Simulation summary

Q: What does transition-state theory on rev-vdW-DF2//r2SCAN+rVV10 give for the reaction O-Hf(C5H5)2Me* + H2O → O-Hf(C5H5)2(OH)* + CH4 (co-reactant's ligand exchange; following O-H* + HfCp2Me2 → O-Hf(C5H5)2Me* + CH4; the grafted Hf is bonded to one O of the surface) on silanol-terminated SiO₂(101) in the α-cristobalite structure, αOH = 4.9 OH/nm² (single silanols only) (periodic surface cell, 1.63 nm²) (remark: r2SCAN+rVV10 missed its lab check on barriers; the saddle may be that of another motion)?
A: The log10 of the rate constant of crossing the barrier in s⁻¹ (from the adsorbed state, 300 °C) is 4.9 and the log10 of the rate constant of crossing the barrier in s⁻¹ (from the adsorbed state, 400 °C) is 6.0.